Computed values

LAK gives Ba2Mg3O6Sr (space group C2, #5) an energy of mixing from BaMgO2 and SrMgO2 in the P3121 structure of 4.043 meV/atom.